Simulation summary

According to r²SCAN+rVV10, NaGaTeSe (Cc, no. 9) has a magnetization M of 0.00 μ_B/atom. At the DFT (r2SCAN) level, the Sr-Cd compound SrCd3 (Cmcm, no. 63) shows an average volume per atom of 26.7 A^3/atom. According to r²SCAN, averaged at 300 K, LiSbTeO6 (R3, no. 146) has a ⟨mh*⟩ of 4.15 m0. According to DFT (PBEsol), KGeF3 (R3c, no. 161) has a computed energy band gap of 4.54 eV.